First-principles data

| crystal | symmetry | system | functional | result |
|---|---|---|---|---|
| AcPtSi | I41md | pair: Pt Si | PET-MAD, in a cluster expansion on structures that the potential relaxed and DFT didn't | disordering temperature T_dis (MLIP-CE) 1730 K; onset temperature of the fully disordered phase (ML-potential cluster expansion) 1790 K; proportion of antisites at 1000 K predicted by a cluster expansion of machine learning interatomic potential energies 0.1 %; E_ord (MLIP-CE) 113 meV atom⁻¹ |
| orthorhombic WReSiB | Cmcm, orthorhombic | pair: Re W | PET-MAD, in a cluster expansion on structures that the potential relaxed and DFT didn't | disordering temperature T_dis (MLIP-CE) 2790 K; proportion of antisites at 1000 K predicted by a cluster expansion of machine learning interatomic potential energies 2.2 %; E_ord (MLIP-CE) 82 meV atom⁻¹ |
| Pd6SiAs2 | P-62m | pair: As Si | PET-MAD, in a cluster expansion on structures that the potential relaxed and DFT didn't | disordering temperature T_dis (MLIP-CE) 1453 K; proportion of antisites at 1000 K predicted by a cluster expansion of machine learning interatomic potential energies 15.2 %; E_ord (MLIP-CE) 27 meV atom⁻¹ |